Calculated properties

With SCAN, we obtain for barium lead hafnium oxide (Ba2PbHfO6) (Fm-3m, No. 225) a calculated widest gap in the density of states around EF of 2.654 eV and a calculated energy of the lowest unoccupied state relative to the highest occupied state of 2.654 eV.
With PBEsol, we obtain for spinel CdGa2O4 (Fd-3m) an a of 8.637 Å. Experimentally, it has a = 8.57 Å (spinel).
Calculations on PbCdSSe (P3m1, No. 156) with rVV10 yield an average electron effective mass of 0.27 m₀.
With PBE, we obtain for a neutral Rb vacancy in CsRbTeBr6 (F-43m) (36-atom cell) an average displacement of first-nearest-neighbor atoms away from the defect site of 0.105 Å and a maximum change in position of a host atom of 0.118 Å.